## orthorhombic Te1 V1 [Cmcm], same cell size and shape as VSe
DFT-PBEsol results
magnetization M: 0.0 Bohr magnetons per atom

## In3AlO6 [R3]
DFT-PBEsol results
cell volume per atom: 11 A^3/atom

## Sb1 Sc1 Se1 Te2, two-dimensional structure, +1% in-plane biaxial strain
DFT-PBEsol results
calculated lowest direct band-gap energy E_dir: 1.173 eV

## As6 S1 Se4 Te4, two-dimensional structure
DFT-r2SCAN results
mean nearest-neighbour distance: 2.551 Å
thickness d from the bottommost to the topmost atom: 6.897 Å
unit-cell parameter a: 6.824 Å
cell length b: 11.77 Å
⟨d⟩ from the As site to its 6 NNs: 2.831 Å

## hexagonal Ga2 La1 [P6/mmm], -0.5% (0001) biaxial strain
DFT-PBE results
DOS near EF (about ±0.2 eV): 0.539 states/eV per atom
average Fermi velocity: 4.708 10⁵ m/s
ΔE vs. the undeformed cell: 0.747 meV per atom
avg. in-plane stress (+ = tension): -0.869 GPa

## cubic Hf5 N8 Si1 [F-43m]
SevenNet-0+D3(BJ) (machine-learned potential) results
longitudinal wave velocity of the polycrystalline aggregate: 5.931 km/s
transverse sound velocity vt of the polycrystalline aggregate: 3.046 km/s
Debye temperature derived from elastic moduli: 441.3 K

## tetragonal Nb1 O4 Sc1 [P-4m2]
DFT-PBEsol results
cell volume per atom: 10 A^3/atom

## orthorhombic Mo2 Nb1 W2 [Fmmm], +1% (100) biaxial strain
DFT-PBEsol results
cell volume per atom: 16 A^3/atom

## monoclinic Cr1 Te4 V1 [P2/m], +3.6% shear deformation between [010] and [001]
rev-vdW-DF2 results
magnetization M: 0.6 Bohr magnetons per atom

## tetragonal Al1 In1 Sb2 [P-4m2], under biaxial strain of -2.25% in the (001) plane, other dimensions fixed
DFT (LDA) results
softest optical mode frequency at q = 0 (negative if unstable): 37.79 cm^-1

## trigonal Ba2 S6 Ti1 Zr1 [P-3m1]
PET-OMAD-S (machine-learned potential) results
cell volume per atom: 23 A^3/atom

## tetragonal Cd1 Cu2 O4 Zn1 [P4/mmm]
DFT-r2SCAN results
cell volume per atom: 10 A^3/atom

## orthorhombic Ag3 Al4 La2 Ni3 [Amm2]
DFT-PBE results
DOS near EF (about ±0.4 eV): 0.659 states/eV per atom

## SrAlGeH [P3m1]
DFT-PBE results
calculated band-gap energy: 0.7 eV

## L12 AlCo3
MACE-MPA-0 (machine-learned potential) results
cell volume per atom: 11 A^3/atom

## monoclinic Si1 Sn1 [Cm]
DFT-r2SCAN results
remark: doubtful
DOS near EF (about ±0.2 eV): 0.033 states/eV per atom